When monoclinic ErNa3O8V2 (P2_1/c) is calculated with r²SCAN, the enthalpy of formation is -2.8 eV atom⁻¹.

When Ba2GeO4 (P21/c) is calculated with HSE06, the high-frequency relative permittivity is 3.32, the refr. index is 1.82, the double refraction is 0.042, the reflectance in the transparent region below the gap is 0.085 and the electronic polarizability is 12.4 Å³ per formula unit. Measurements on Ba2GeO4 (orthorhombic, Pnma) find a refractive index of 1.87 (at 589 nm, greatest principal value).

When NiCuSb2 (P-3m1) is calculated with PBEsol+SOC, the plasma energy ħω_p along a is 6.6 eV and the c-axis plasma frequency is 5.2 eV.

When Ta6RhIr (Pm-3) is calculated with PBEsol+SOC, the TCR at room temperature is 0.36 % per K, the volume resistivity at 77 K is 4.5 micro-ohm cm, the 8 nm wire resistivity at room temperature along the best of three axes is 49 micro-ohm cm, the 300 K current-weighted mean free path of conduction electrons is 6.9 nm, the transport relaxation time τ_tr (Drude model, 300 K) is 14 fs and the κ_e (Wiedemann–Franz, 300 K) is 27 W/(m K).

We ran r²SCAN+SOC on free carriers (electrons) in hexagonal AuCaP (P6_3/mmc) (remark: The undoped crystal's own electrons and holes change the coefficient by 10 μV/K or more up to 10²⁰ per cm³ at 300 K, up to 10²¹ at 600 K and up to 10²¹ at 900 K, and the second set's often at heavier doping and lower temperature too. Those values hang on the overlap, and on giving electrons and holes the same relaxation time. r2SCAN can close a real gap) and found that its thermopower at 900 K for a doping level of 1e+18 cm⁻³ is -35 μV/K, its thermopower at 900 K for a doping level of 1e+19 cm⁻³ is -37 μV/K, its thermopower at 900 K for a doping level of 1e+20 cm⁻³ is -55 μV/K and its thermopower at 900 K for a doping level of 1e+21 cm⁻³ is -114 μV/K.

When monoclinic SeS2 (selenium disulfide) (C2) is calculated with r²SCAN+rVV10 and r²SCAN, the elastic stiffness constant C46 is 3.4 GPa.

When mobile holes (h⁺) in orthorhombic AlO6Y3 (Cmc2_1) is calculated with HSE06+SOC, the thermopower at 600 K for a doping level of 1e+18 cm⁻³ is 715 μV/K, the thermopower at 600 K for a doping level of 1e+19 cm⁻³ is 516 μV/K, the thermopower at 600 K for a doping level of 1e+20 cm⁻³ is 318 μV/K and the thermopower at 600 K for a doping level of 1e+21 cm⁻³ is 124 μV/K.

When orthorhombic LaO9V3 (C222_1) is calculated with r²SCAN, the average frequency weighted by the La partial VDOS is 117 cm-1, the average frequency weighted by the V partial VDOS is 406 cm-1 and the average frequency weighted by the O partial VDOS is 415 cm-1.